Within GGA-PBE, Cu substituting for Zn (site 2 of 3) in BeZn3O4 [Cm] (16.7% Cu) is found to have a cell length a of 11.68 Å, a b-axis lattice constant of 3.093 Å, a cell length c of 5.430 Å, an average nearest-neighbor distance at the 4-coordinate dopant site of 1.987 Å and a lattice volume change on a per-atom basis of -0.813 %.